Rb2PdF6 in Fm-3m, (111) surface, 4.9 Å film by rev-vdW-DF2 => electron affinity 4.23 eV
LiF$_2$H in R$\bar{3}$m, (10$\bar{1}$0) surface plane, thickness t = 5.2 Å by r²SCAN => electron affinity 1.66 eV
H$_2$PbAlO$_2$F$_3$ in P$\bar{1}$, (010) surface plane, thickness t = 11.6 Å by HSE => electron affinity 2.33 eV
HoOH in F$\bar{4}$3m, (110) surface plane, thickness t = 9.2 Å by HSE => electron affinity 1.01 eV
BiSeBr in P3m1, 2D sheet, 1L by HLE17 (remark: doubtful) => electron affinity 5.54 eV
GeSc$_2$Te$_4$ in I$\bar{4}$m2, (100) surface plane, thickness t = 8.8 Å by GGA-PBEsol => electron affinity 4.21 eV
ScSbTe in Pnma, (001) surface plane, thickness t = 14.5 Å by BEEF-vdW => electron affinity 4.49 eV
MgBeCd$_2$Te$_4$ in Cm, (010) surface plane, thickness t = 6.6 Å by MS1 => electron affinity 3.40 eV
ordered Mg$_{0.25}$Hg$_{0.75}$S$_{0.75}$Se$_{0.25}$ in R3m, (11$\bar{2}$0) surface plane, thickness t = 4.2 Å by HSE => electron affinity 3.79 eV
Ba$_2$Ta$_2$O$_7$ in C2/m, (110) surface plane, thickness t = 18.6 Å by revTPSS => electron affinity 1.76 eV
ordered Cd$_{0.25}$Zn$_{0.75}$Se$_{0.5}$Te$_{0.5}$ in Cm, (010) surface plane, thickness t = 10.5 Å by r²SCAN => electron affinity 3.68 eV
Y$_2$CN$_2$O$_2$ in P$\bar{3}$m1, (11$\bar{2}$0) surface plane, thickness t = 5.5 Å by r²SCAN => electron affinity 1.36 eV
GaNbO$_4$ in P2/c, (010) surface plane, thickness t = 5.6 Å by r2SCAN+D3(BJ)-ATM (remark: doubtful: the cells may differ in a second way, such as a distortion that only some of them made, so their differences needn't come from the stated change) => electron affinity 3.69 eV
ordered Mg$_{0.5}$Zn$_{0.5}$Se$_{0.75}$Te$_{0.25}$ in Cm, (010) surface plane, thickness t = 8.3 Å by GGA-PBEsol => electron affinity 3.62 eV
RbLiRhF$_6$ in P312, (11$\bar{2}$0) surface plane, thickness t = 5.3 Å by r2SCAN+rVV10 => electron affinity 6.80 eV
RuBiSb in P2$_1$/c, (010) surface plane, thickness t = 6.8 Å by SCAN+rVV10 => electron affinity 4.66 eV
SnGe$_5$ in P2$_1$/m, (010) surface plane, H-terminated 8.2 Å slab by rev-vdW-DF2 => electron affinity 3.95 eV
CaAuAs in P63mc, (11-20) surface, 6.6 Å film by DFT-LDA => electron affinity 3.70 eV
ordered In$_{0.5}$GaAl$_{0.5}$O$_3$ in R$\bar{3}$, (11$\bar{2}$0) surface plane, thickness t = 10.3 Å by HSE03 => electron affinity 4.65 eV
BiInSe$_3$ in Pnma, (010) surface plane, thickness t = 4.1 Å by BLYP => electron affinity 3.92 eV
SnGeSi in Imma, (010) surface plane, H-terminated 8.4 Å slab by r²SCAN => electron affinity 3.68 eV
ordered Cd$_{0.4}$Hg$_{0.2}$Zn$_{0.4}$S in Cm, (010) surface plane, thickness t = 7.9 Å by HSE => electron affinity 3.94 eV
Ga2AlAs3 in P31m, (10-10) surface, 18.0 Å film by GGA-PBEsol => electron affinity 3.98 eV
HgGeS in P3m1, (11$\bar{2}$0) surface plane, thickness t = 8.9 Å by HSE => electron affinity 4.27 eV
Ag$_2$HgGeS$_2$Te$_2$ in Fmm2, (110) surface plane, thickness t = 6.0 Å by HSE => electron affinity 3.83 eV
RbIrTe$_2$ in R$\bar{3}$m, (11$\bar{2}$0) surface plane, thickness t = 10.3 Å by r²SCAN => electron affinity 3.04 eV
InCu$_3$O$_2$ in Cmce, (110) surface plane, thickness t = 11.4 Å by r²SCAN => electron affinity 4.00 eV
Ca$_2$PtO$_4$ in Pbam, (100) surface plane, thickness t = 11.4 Å by HISS+SOC => electron affinity 3.59 eV
ordered K$_{1.5}$Na$_{1.5}$Bi in P3m1, (11$\bar{2}$0) surface plane, thickness t = 8.4 Å by HSE => electron affinity 2.58 eV
Sr$_2$NF, thin film exposing the (001) face, roughly 13 Å in thickness, outermost F sites occupied by H by HSE => electron affinity 1.08 eV
YCuO$_3$ in Pnma, (100) surface plane, thickness t = 12.4 Å by TASK => electron affinity 5.25 eV
LaCuO3 in Ama2, (010) surface, 6.3 Å film by HSE => electron affinity 3.58 eV